## Zn6La2Ge3 in No. 189
PET-OMat-S (machine-learned potential) results
formation energy: -0.45 eV per atom

## ZnCdCl4 in No. 12, 2D sheet, layer number N = 1
DFT (LDA) results
remark: doubtful: it includes the strain energy of another functional's geometry
formation energy: -1.22 eV per atom